Simulation summary

r2SCAN run on CdPuF6 in Fm-3m finished: mean electron mass = 6.20 electron masses
r2SCAN run on Ra3Sc4O9 in R-3m finished: mean electron mass = 0.80 electron masses
r2SCAN run on K₃Nb₃O₆(BO₃)₂ in P31m, no. 157 finished: mean electron mass = 0.78 electron masses
r2SCAN run on Li7US6 in R3 finished: mean electron mass = 22.00 electron masses
r2SCAN run on TiSi2O6 in Pbca finished: mean electron mass = 13.00 electron masses
r²SCAN+rVV10 run on C₈H₁₆ in P2₁/c, no. 14 finished: mean electron mass = 1.40 electron masses
r²SCAN+rVV10 run on Cs₂SnGeI₆ in Fm-3m, no. 225 finished: mean electron mass = 0.18 electron masses
r²SCAN+rVV10 run on SnSe₅ in C2/m, no. 12 finished: mean electron mass = 0.31 electron masses